Simulation summary

crystal; symmetry; system; theory; remark; phonon frequency at 50% thermal conductivity accumulation [THz]; phonon MFP Λ at κ_cum/κ_L = 50% [nm]
zinc-blende GaAs; F-43m; I on As's site, charge +2, no free-carrier scattering, 1e20 defects/cm³, 300 K, relaxation-time approximation; r²SCAN + T-matrix and Boltzmann transport; "this method missed its lab check on dopants that give free carriers; the defect's scattering is probably a little low"; 1.3; 220
c-indium(III) oxide; -; substitutional Be impurity at the In site (Be(In)), C2-symmetric In site, charge -1, Be relaxed off the site, no free-carrier scattering, 1e20 defects/cm³, 300 K, relaxation-time approximation; HSE06 (partly with r²SCAN force constants) + T-matrix and Boltzmann transport; "the same calculation in r2SCAN missed its lab check on dopants that give free carriers; the defect's scattering is probably a little low"; 1.3; 110
diamond cubic silicon; -; substitutional Mg (Mg(Si)), charge -2, no free-carrier scattering, 1e20 defects/cm³, 300 K, relaxation-time approximation; r²SCAN + T-matrix and Boltzmann transport; this method missed its lab check on dopants that give free carriers; 1.7; 1200
MgO; Fm-3m; interstitial P, charge +3, no free-carrier scattering, 1e20 defects/cm³, 300 K, relaxation-time approximation; PBEsol (partly with r²SCAN force constants) + T-matrix and Boltzmann transport; "the same calculation in r2SCAN missed its lab check on dopants that give free carriers; the defect's scattering is probably a little low"; 4.9; 20